Calculated properties

Cr3Co4Ge2 (P-3m1) was studied in PET-OMat-S (machine-learned potential), where its lowest optical phonon at the zone centre (negative if imaginary) equals 108.5 cm⁻¹.
Within HSE06, Zn<sub>3</sub>InAu<sub>2</sub> (P-4m2) is found to have a lowest optical phonon at the zone centre (negative if imaginary) of 50.16 cm⁻¹.
Within PBEsol, Sn5SSeTe3 (Cm) (on the lattice of Ge5SSeTe3) is found to have a lowest optical phonon at the zone centre (negative if imaginary) of 55.29 cm⁻¹.
CB<sub>4</sub>Cl<sub>6</sub>O (R3m) was studied in r2SCAN+D3(BJ), where its lowest optical phonon at the zone centre (negative if imaginary) equals 34.09 cm⁻¹.
SnGeSiO<sub>6</sub> (P312) was studied in SevenNet-l3i5 (machine-learned potential), where its lowest optical phonon at the zone centre (negative if imaginary) equals 201.8 cm⁻¹.
CaPdAg4 (F-43m) was studied in PBEsol, where its lowest optical phonon at the zone centre (negative if imaginary) equals 36.19 cm⁻¹, its electron-phonon coupling constant λ equals 0.292 and its electrons' mean free path at 300 K equals 12.58 nm.
Ga<sub>2</sub>In<sub>4</sub>N<sub>5</sub>As (P3m1) was studied in PET-OMat-S (machine-learned potential), where its lowest optical phonon at the zone centre (negative if imaginary) equals 34.26 cm⁻¹.
Within r2SCAN, scandium sesquiselenide (Pnma) (+4.5% biaxial strain in the (001) plane, other dimensions held) is found to have a lowest optical phonon at the zone centre (negative if imaginary) of 21.38 cm⁻¹.
Within rigid-ion Morse (force field), tin(IV) oxide (Pbca) (remark: doubtful: this method may have relaxed the cell to another structure than the given one) is found to have a lowest optical phonon at the zone centre (negative if imaginary) of 76.03 cm⁻¹.
Within HSE06, ordered SrMgSi<sub>0.5</sub>Ge<sub>0.5</sub> (P4mm) is found to have a lowest optical phonon at the zone centre (negative if imaginary) of 96.00 cm⁻¹.
Y<sub>2</sub>CBr<sub>2</sub> (R-3m) (+2.4% shear strain between [11-20] and [0001]) was studied in r2SCAN+D3(BJ), where its lowest optical phonon at the zone centre (negative if imaginary) equals 78.26 cm⁻¹.
LuSc3O6 (R3) (on the lattice of LaSc3O6) was studied in r2SCAN, where its lowest optical phonon at the zone centre (negative if imaginary) equals 147.9 cm⁻¹, its mean electronic relative permittivity equals 4.306, its long-wavelength refractive index (mean over directions) equals 2.075 and its birefringence (extraordinary less ordinary index) equals -0.080.
Within HISS, Au<sub>2</sub>Mn (I4/mmm) is found to have a lowest optical phonon at the zone centre (negative if imaginary) of 97.58 cm⁻¹.
Within PBEsol, Ta5TiCN5 (P3m1) is found to have a lowest optical phonon at the zone centre (negative if imaginary) of 64.68 cm⁻¹, a resistivity from phonons at 300 K (in the basal plane) of 16.96 μΩ cm, a resistivity from phonons at 300 K (along c) of 203.5 μΩ cm, an electron-phonon coupling constant λ of 0.296 and an electrons' mean free path at 300 K of 7.660 nm.
Within HSE06, MnCaF<sub>6</sub> (R-3m) is found to have a lowest optical phonon at the zone centre (negative if imaginary) of -57.15 cm⁻¹.
GaB<sub>3</sub>As<sub>3</sub>Bi (P3m1) was studied in HSE06, where its lowest optical phonon at the zone centre (negative if imaginary) equals 59.99 cm⁻¹.
ordered Zr<sub>0.5</sub>Ti<sub>0.5</sub>TaSi (P4mm) was studied in PET-MAD-S 1.6 (machine-learned potential), where its lowest optical phonon at the zone centre (negative if imaginary) equals 126.5 cm⁻¹.
Within r2SCAN, NiRh<sub>2</sub>YB (P4/mmm) is found to have a lowest optical phonon at the zone centre (negative if imaginary) of 92.75 cm⁻¹.
Mg<sub>3</sub>BeS<sub>2</sub>Te<sub>2</sub> (R3m) was studied in r2SCAN, where its lowest optical phonon at the zone centre (negative if imaginary) equals 34.10 cm⁻¹.
Within PBEsol, AgAuNi<sub>2</sub> (Fm-3m) is found to have a lowest optical phonon at the zone centre (negative if imaginary) of 138.1 cm⁻¹.
Measurements on unstrained AgAlSe2 (chalcopyrite, I-42d) find a refractive index of 2.47. chalcopyrite AgAlSe2 (I-42d) (+2% uniaxial strain along [100], other dimensions held) was studied in r2SCAN, where its lowest optical phonon at the zone centre (negative if imaginary) equals 29.67 cm⁻¹, its mean electronic relative permittivity equals 6.079 and its long-wavelength refractive index (mean over directions) equals 2.466.
Within HSE06, ordered Ga<sub>0.5</sub>Al<sub>1.5</sub>NP (Cmm2) is found to have a lowest optical phonon at the zone centre (negative if imaginary) of 150.8 cm⁻¹.
Pd2AgZn (Fm-3m) (at 16 GPa) was studied in optB88-vdW, where its lowest optical phonon at the zone centre (negative if imaginary) equals 169.4 cm⁻¹.
Within PBEsol, Co4Ga3Ge (P4/mmm) is found to have a lowest optical phonon at the zone centre (negative if imaginary) of 76.55 cm⁻¹.
Mo<sub>2</sub>VZr<sub>2</sub> (R-3m) (on the lattice of Ti2VMo2) was studied in HSE06, where its lowest optical phonon at the zone centre (negative if imaginary) equals 177.1 cm⁻¹.
Within PBEsol, TiAgKRbOF<sub>5</sub> (Imm2) is found to have a lowest optical phonon at the zone centre (negative if imaginary) of -63.47 cm⁻¹, a mean electronic relative permittivity of 2.867 and a long-wavelength refractive index (mean over directions) of 1.693.
Ni3ZnAl2 (P4/mmm) was studied in GAM, where its lowest optical phonon at the zone centre (negative if imaginary) equals 149.7 cm⁻¹.
Within r2SCAN, ordered ZnSn<sub>0.5</sub>Ge<sub>0.5</sub>P<sub>2</sub> (I-4) (+3.6% shear strain between [100] and [001]) is found to have a lowest optical phonon at the zone centre (negative if imaginary) of 92.77 cm⁻¹, a mean electronic relative permittivity of 10.63 and a long-wavelength refractive index (mean over directions) of 3.260.
NiCuAg<sub>8</sub> (Cmmm) (-3% biaxial strain in the (001) plane) was studied in EAM (force field), where its lowest optical phonon at the zone centre (negative if imaginary) equals 64.42 cm⁻¹.
Within r2SCAN, PdNiV<sub>4</sub> (Cmmm) (+3% biaxial strain in the (001) plane) is found to have a lowest optical phonon at the zone centre (negative if imaginary) of 70.06 cm⁻¹.
wurtzite ZnO (P63mc) (+0.8% biaxial strain in the (11-20) plane) was studied in PBEsol, where its lowest optical phonon at the zone centre (negative if imaginary) equals 87.19 cm⁻¹.
D022 VNi3 (I4/mmm) (+0.8% uniaxial strain along [001]) was studied in PBEsol, where its lowest optical phonon at the zone centre (negative if imaginary) equals 212.0 cm⁻¹.